SnTiSe3Te, sheet by DFT-PBEsol => electronic density of states near the Fermi level (within about 0.2 eV) 0.290 states/eV per atom
Pd2Ni2GeSi3 in Pm, +0.75% biaxial strain in the (010) plane by TPSS => electronic density of states near the Fermi level (within about 0.2 eV) 0.277 states/eV per atom
TaVC2 in P3m1, on the lattice of TaSiC2 by WC => electronic density of states near the Fermi level (within about 0.2 eV) 0.799 states/eV per atom, mean Fermi speed 3.133 10⁵ m/s
C15 ZrZn2 in Fd-3m, at 7.5 GPa by optB88-vdW => electronic density of states near the Fermi level (within about 0.2 eV) 1.226 states/eV per atom
ordered Nb0.5Ta0.5Si in P4/mmm by r2SCAN+rVV10 => electronic density of states near the Fermi level (within about 0.2 eV) 0.582 states/eV per atom, mean Fermi speed 5.983 10⁵ m/s
rocksalt ScSe in Fm-3m, +1.6% uniaxial strain along [111] by DFT-PBE => electronic density of states near the Fermi level (within about 0.2 eV) 0.644 states/eV per atom, mean Fermi speed 6.181 10⁵ m/s, strain energy E_s 1.016 meV atom⁻¹, uniaxial stress σ (positive in tension) 0.990 GPa
Te in Pm-3m by DFT-PBEsol => electronic density of states near the Fermi level (within about 0.2 eV) 0.573 states/eV per atom
ZrPdSi2 in Pmn21, +2% uniaxial strain along [001], other dimensions held by DFT-PBE => electronic density of states near the Fermi level (within about 0.2 eV) 0.287 states/eV per atom